Computed values

Q: What does RPBE on r2SCAN+rVV10 geometries give for a short-circuited Ru(0001)/Hf0.5Zr0.5O2(111)/Ru(0001) capacitor with a polar Pca2_1 film (6 cation planes thick, ordered alloy, hcp Ru strained to fit the film, abrupt single-domain model, polarization counted from cubic fluorite, with Mg in place of all the outermost cations and 1 O removed for each outermost cation at its top interface) (remark: not checked against measurements)?
A: The difference between the polarities in the two interfaces' mean electron barrier (polarized up minus down) is -0.39 eV and the energy difference between the polarities (polarized up minus down) is 0.02 J/m².

Task: estimate the TASK result for interstitial O near SiO2-covered polar faces of GaN (3.0 Å into the GaN from interface 1, the Ga face, (0001), of GaN against SiO2, bonded to 4 Ga at charge +2, bonded to 3 Ga + 1 N at charge 0) (remark: one site in one model; includes a wider rearrangement of the stack; the defect moves or rebonds away from this site; the same calculation in HSE06 missed its lab check).
Answer: effective correlation energy U (charge +1) 1.16 eV

Task: estimate the DFT (r2SCAN) result for the Hf_La-Zr_La associate in hexagonal lanthanum sesquioxide (lowest-energy structure taken separately for each charge) (remark: not checked against measurements).
Answer: lowest principal value of the elastic dipole (positive if it expands the crystal) (charge 0) -16.1 eV, middle principal value of the elastic dipole (positive if it expands the crystal) (charge 0) -6.1 eV and highest principal value of the elastic dipole (positive if it expands the crystal) (charge 0) -1.1 eV

Q: What does TASK give for O_i point defect near the interface of a-HfO2 on a-Al2O3 (d = 0.1 Å from interface 2 (a-Al2O3 side), Al_1Hf_2O_1 neighbour shell at q = 0, Al_1Hf_2 at q = -2) (remark: one site in one model; a metastable level in HSE06; not converged with the cell's size; the same calculation in HSE06 missed its lab check)?
A: The transition level above valence band of amorphous HfO2 (0/-1) is 1.09 eV and the transition level above valence band of amorphous HfO2 (-1/-2) is 0.73 eV.

Q: What does r2SCAN on r2SCAN+rVV10 geometries give for an O atom (bonded to C; O-C 1.17 Å; one of 6 alike) of intact adsorbed Co2(CO)8 on clean Cu(111) surface (θ = 1.14 nm⁻²) (remark: at best metastable, as a reacted form is lower)?
A: The Bader charge of O (ground state) is -1.13 e, the Bader charge of O (with the core hole, counting its charge) is -0.75 e, the adsorbate's gain of Bader electrons with the core hole (which overstates the charge transfer) is 0.96 and the range of the initial-state O 1s shifts over the like atoms (highest less lowest) is 0.17 eV.

Task: estimate the binary-encounter-Bethe (BEB) theory on Hartree-Fock orbitals with an ωB97M-V threshold result for gaseous BH(OH2) (name: aquahydridoboron) (remark: this method missed its lab check; a structure keeps a stray imaginary mode).
Answer: peak total electron-impact ionization cross section 5.76 Å²

Q: What does LDA on r2SCAN+rVV10 geometries give for a shorted capacitor of polar (Pca21) HfO2 (001) between Ti-ended TiN(111) electrodes (8 cation planes thick, rock-salt TiN strained to fit the film, abrupt single-domain model, polarization counted from cubic fluorite, with 1/2 O removed and 1/2 F added for each outermost cation at its top interface, at the top electrode) (remark: the same calculation in r2SCAN+rVV10 missed its lab check; includes any change in the interface's bonding)?
A: The change in the electron barrier on polarization switching (pointing away from the electrode minus toward it) is 0.28 eV.

Q: What does hybrid DFT (HSE06) give for the point defect Cl_O in cubic yttrium sesquioxide (Ia-3, No. 206) (charge 0, spin 1/2, about C1 symmetry, nucleus: O with 4 Y at 2.22 to 2.30 Å, 4.24 Å from the atom with the most spin)?
A: The net p spin on the atom (in its PAW sphere) is 0.008 electrons.

Task: estimate the DFT-PBEsol result for a lone Nb ad-atom directly on RuO2(110), with no layer in between (reactive adsorption included) (remark: the same calculation in r2SCAN+rVV10 missed its lab check; it reacts with the surface, and a lower structure may well be missing; the program warned about an electronic state; the slab's magnetism may be an artefact).
Answer: binding energy against the free atom (positive if bound) 10.46 eV

Q: What does DFT (r2SCAN) give for the P_Si-V_Zr associate in zircon (ZrSiO4) (charge state -1) (remark: such values missed their lab check, which had only other elements)?
A: The initial-state Zr 3d binding-energy shift from the perfect crystal (one atom 3.3 Å from the defect's centre) is -0.08 eV, the initial-state Zr 3d binding-energy shift from the perfect crystal (one atom 4.4 Å from the defect's centre) is -0.91 eV and the initial-state Zr 3d binding-energy shift from the perfect crystal (one atom 4.5 Å from the defect's centre) is -0.07 eV.

Task: estimate the r2SCAN+rVV10//rev-vdW-DF2 result for HCOOH on PF3/Ir(111) at a precoverage of 2.9 PF3/nm² (slab cell with a surface area of 1.03 nm²) (remark: the same calculation in rev-vdW-DF2 missed its lab check on clean surfaces).
Answer: adsorption energy (negative if bound) -0.96 eV and change in adsorption energy from the clean surface (positive if weaker) 0.00 eV

Task: estimate the r2SCAN+rVV10 result for a single Rh adatom at an A step (with a square microfacet) of Ag(111) (remark: this method missed its lab check on metal adatoms; the adatom is metastable, as it's lower once it enters or rearranges the surface).
Answer: adsorption energy at the step's foot, from the free atom (negative if bound) -3.824 eV

Task: estimate the hybrid DFT (HSE06) result for vanadium incorporated on the Hf sublattice in m-hafnium(IV) oxide (charge 0, spin 1/2, about C1 symmetry, nucleus: O with 1 V at 2.08 Å and 3 Hf at 2.15 to 2.25 Å, 2.08 Å from the atom with the most spin).
Answer: isotropic ¹⁷O hyperfine coupling a 2.93 MHz, axial ¹⁷O hyperfine coupling b (A∥ = a + 2b) 2.05 MHz, quadrupole coupling eQVzz/h of ¹⁷O -1.88 MHz, field-gradient asymmetry η 0.64, net spin on the atom (in its Voronoi cell) -0.005 electrons and net s spin on the atom (in its PAW sphere) -0.001 electrons

Task: estimate the TASK result for V_O defect in the interface region of a-La2O3 on a-HfO2 (layer: amorphous HfO2, distance from interface 1: 1.3 Å, bonded atoms: 3 Hf + 1 La) (remark: one site in one model; a metastable level in HSE06; a nearby site is lower; a lower state of another sort isn't counted; includes a wider rearrangement of the stack; the same calculation in HSE06 missed its lab check).
Answer: transition level above valence band of amorphous La2O3 (+1/0) 2.70 eV

Q: What does DD-r2SCAN give for the Li_Ga-Sn_Ga associate in wurtzite gallium mononitride (lowest-energy structure taken separately for each charge) (remark: not checked against measurements)?
A: The transition level above valence band (0/-1) is 1.12 eV, the pressure coefficient of the transition level's height above the valence band (0/-1) is -7 meV/GPa and the pressure coefficient of the transition level's depth below the conduction band (0/-1) is 45 meV/GPa.

Task: estimate the rev-vdW-DF2 result for the TS geometry for migration of atomic oxygen into the RhAl(110) surface terminated by both Al and Rh (oxygen coverage 1.3 nm⁻², connecting the most favorable sites on the surface and at most 2.15 Å beneath it).
Answer: vibrational frequency of O in the fixed host (lower of two modes across the path) 481 cm⁻¹ and vibrational frequency of O in the fixed host (higher of two modes across the path) 507 cm⁻¹

Q: What does DD-PBE0 on HSE06 geometries give for the Mg_Hf-Ta_Hf associate in ordered Hf0.5Zr0.5O2 (Pc, No. 7) (polar orthorhombic phase, Hf and Zr in alternate (001) planes, charge -2, spin 1/2, about C1 symmetry, nucleus: Zr with 7 O at 2.04 to 2.27 Å, 3.41 Å from the atom with the most spin) (remark: hardly checked against measurements for such a metal; the isotropic part is numerically unsure by about 3 MHz; the isotropic part lacks core polarization)?
A: The isotropic ⁹¹Zr hyperfine coupling a is -9.21 MHz.

Q: What does ωB97M-V/SMD//B3LYP-D4 give for the aqueous cleavage of the Si-O bond of Si(OH)3-OH by acetic acid (plus 3 explicit H2O, etchant conc. 1 M, proceeding associatively) (remark: this method missed its lab check; no saddle was found, so a constrained structure stands in for it)?
A: The Gibbs energy of the first transition state relative to the separated reactants (Si-O forms, 25 °C) is 69.8 kJ/mol.

Q: What does DD-PBE0 on HSE06 geometries give for the point defect Os_Ga in zinc-blende gallium monophosphide (F-43m, No. 216) (charge 0, spin 1/2, about C3v symmetry, nucleus: Ga with 4 P at 2.36 Å, 7.78 Å from the atom with the most spin, mean of 3 alike) (remark: the isotropic part lacks core polarization)?
A: The isotropic ⁶⁹Ga hyperfine coupling a is 23.8 MHz and the axial ⁶⁹Ga hyperfine coupling b (A∥ = a + 2b) is 0.99 MHz.

Task: estimate the RPBE on r2SCAN+rVV10 geometries result for one K atom on free-standing monolayer 1H-MoSe2 with a vacancy of one Mo and three of its Se neighbours (cut from the upper face) (remark: the same calculation in r2SCAN+rVV10 missed its lab check).
Answer: binding energy (at its deepest site, against the free atom, positive if bound) 2.10 eV, energy relative to the free atom (at the transition state for passing through) 0.52 eV, energy relative to an adatom on the pristine sheet (at its deepest site) -1.23 eV and energy relative to an adatom on the pristine sheet (at the transition state for passing through) 1.39 eV

Task: estimate the RPBE + transition-state theory with a kT/h prefactor result for a threefold-coordinated Si with two O and one Ge neighbours near the SiO2/Ge(001) interface (1.1 Å into the amorphous SiO2 from interface 2, total charge 0, reaction: Si• + H2 → Si-H + H) (remark: one path at one site in one model; the bonds that change differ from those named; the released atom ends up bonded, not free; an end point may not be fully relaxed; the same calculation in HSE06 missed its lab check).
Answer: log10 of the zero-point-corrected reverse rate per second (at 125 °C) -2.2 and log10 of the zero-point-corrected reverse rate per second (at 400 °C) 4.2

Task: estimate the transition-state theory with Eckart tunneling on ωB97M-V//ωB97X-D3(BJ) result for the gas-phase abstraction by O from the copper amidinate Cu(iPr-amd), yielding Cu(CH3CH(CH3)NC(CH3)NC(CH3)CH3) and OH (iPr-amd: N,N'-diisopropylacetamidinate) (remark: not checked against measurements; in ωB97M-V at 300 °C it's limited by collisions, so only an upper bound; overstated, as the saddle lies below the reactants; the pair may be trapped as a complex).
Answer: log10 of the reaction probability per collision (100 °C, high-pressure limit) 0.0, log10 of the reaction probability per collision (200 °C, high-pressure limit) 0.0, log10 of the reaction probability per collision (300 °C, high-pressure limit) 0.0 and log10 of the reaction probability per collision (400 °C, high-pressure limit) 0.0

Q: What does RPBE//rev-vdW-DF2 give for *SiCl3F → *SiCl2F + *Cl on the Si/Ti-terminated Ti5Si3(0001) facet (remark: the program warned about an electronic state; the barrier may be too low, as DFT didn't follow the whole path)?
A: The activation barrier from the adsorbed reactant is 0.00 eV and the energy of the transition state relative to the gas-phase reactant is -1.02 eV.

Q: What does r2SCAN+rVV10 give for the etch step (*Si)GeH3 + H(g) → *Si• + GeH4(g) (H• breaking the last Ge-Si back bond, from the Ge side; once the site has reacted with 2 H2) on dimerized Si0.5Ge0.5(100)-(2×1) with all dimer atoms singly capped by hydrogen (initial bond lengths at the reacting Ge: Ge–H 1.53, 1.53 and 1.54, Ge–Si 2.40 Å, cleaved bond 2.40 Å, 1.22 nm² supercell) (remark: may include the relief of strain in an etched pit; one random arrangement of the alloy)?
A: The change in the cell's outward dipole (after the step, with any gaseous product gone, from the surface before the step) is 0.03 e Å.

Q: What does DD-PBE0 give for interstitial H in amorphous Ga-Zn oxide (Ga:Zn = 1:5) (150-atom sample no. 2) (remark: a learned potential made the glass; the activation energy is too high, to judge by measurements)?
A: The long-range migration barrier from the deepest site (charge +1) is 1.74 eV.

Q: What does LAK on r2SCAN geometries give for hexagonal SiC (4H, P6₃mc) with 1.3×10²¹ O atoms/cm³ occupying 2.78% of the Si positions (periodic dopant array (neutral), hexagonal site, first shell 4 C, lattice not relaxed for doping (undoped r2SCAN), Cs point group at the site, without SOC) (remark: not checked against measurements; another form is close in energy, and other methods may prefer it)?
A: The calculated mean energy of the lowest minority-spin impurity band in the gap (above the valence band edge) is 1.88 eV, the calculated bottom of the lowest minority-spin impurity band in the gap (above the valence band edge) is 1.42 eV, the calculated top of the lowest minority-spin impurity band in the gap (above the valence band edge) is 2.18 eV, the filling of the lowest minority-spin impurity band in the gap is 0.0 %, the share on O of the lowest minority-spin impurity band in the gap is 11 % and the share on O's neighbors of the lowest minority-spin impurity band in the gap is 47 %.

Task: estimate the ωB97X-D3(BJ) result for the reactant complex of the gas-phase ligand exchange Pt(CH3)2(cod) + AlI3 → Pt(CH3)(cod)I + Al(CH3)I2 (singlet; cod: 1,5-cyclooctadiene).
Answer: Pt-C distance (bond that the reaction breaks) 2.05 Å, Pt-C Mayer bond order (bond that the reaction breaks) 0.94, Al-I distance (bond that the reaction breaks) 2.51 Å, Al-I Mayer bond order (bond that the reaction breaks) 0.99, Pt-I distance (bond that the reaction forms) 3.90 Å and Pt-I Mayer bond order (bond that the reaction forms) 0.07

Q: What does PBE0-D3(BJ)//ωB97X-D3(BJ) give for the gas-phase ion-pair formation e⁻ + MoOCl(NMe2) → MoOCl⁻ + NMe2⁺ (rearranged) + e⁻ (remark: not checked against measurements; a ground state's spin is unsure)?
A: The thermochemical threshold energy at 0 K is 7.87 eV.

Q: What does DFT (r2SCAN) give for (110) cleavage with Al replacing Ru atoms at the fracture plane in ruthenium monoaluminide (Pm-3m, No. 221) (1 Al per 4 primitive cells of the plane (1.99 nm⁻²), neutral simulation cell, cut across the 2.11 Å gap between planes, mixed Ru/Al outer layer on both faces) (remark: r2SCAN probably overstates the clean faces' magnetism)?
A: The largest atomic magnetic moment (at a rigid opening of 0.55 Å) is 0.22 μB, the largest atomic magnetic moment (at a rigid opening of 0.65 Å) is 0.27 μB, the largest atomic magnetic moment (at a rigid opening of 0.9 Å) is 0.35 μB, the largest atomic magnetic moment (at a rigid opening of 1.4 Å) is 0.40 μB, the largest atomic magnetic moment (at a rigid opening of 2.2 Å) is 0.41 μB and the largest atomic magnetic moment (rigidly separated, far apart) is 0.41 μB.

Task: estimate the r2SCAN+rVV10 result for a freestanding Ga2O3 membrane with (-201) faces and 6 cation layers, taken from the β polymorph (C2/m) (p(2×1), 2 peroxide-forming O adatoms on each face per 45 Å² cell, hkl on a = 12.2, b = 3.0, c = 5.8 Å) (remark: not checked against measurements; the k-mesh can miss a band edge).
Answer: electron affinity (from the bulk band edge, mean of both faces) 6.83 eV

Q: What does HSE06 on r2SCAN geometries give for interstitially incorporated Zr in amorphous Si3N4 (most stable site in each amorphous cell, cell-averaged) (remark: not checked against measurements; a learned potential made the glass; the guest binds to a flaw of the glass in some cells)?
A: The transition level above valence band (+4/+2) is 1.12 eV and the transition level above valence band (+2/0) is 1.89 eV.

Task: estimate the hybrid DFT (HSE06) result for interstitial H near the interface of SiO2 on relaxed Si0.5Ge0.5(001) (0.3 Å deep in Si0.5Ge0.5 from interface 1, bonded to 2 Si in the +1 charge state and to 1 Si in the -1 state) (remark: one site in one model; a metastable level; this method missed its lab check).
Answer: transition level above valence band of Si0.5Ge0.5 (+1/0) 0.76 eV, transition level below conduction band of Si0.5Ge0.5 (+1/0) 0.17 eV, transition level above valence band of amorphous SiO2 (+1/0) 5.04 eV, transition level below conduction band of amorphous SiO2 (+1/0) 2.43 eV, transition level above valence band of Si0.5Ge0.5 (0/-1) 0.36 eV and transition level below conduction band of Si0.5Ge0.5 (0/-1) 0.57 eV